DFT results

YCuSe2 (C2/m), Ni on Cu's site, in the growth that favours it most by r²SCAN with HSE06 band edges => formation energy with Fermi level in mid gap 0.72 eV